Computed values

formula; space group; method; mean atomic volume [Å^3/atom]
Li₃Na₃Sb₂; P3m1; SevenNet-0 (machine-learned potential); 25.1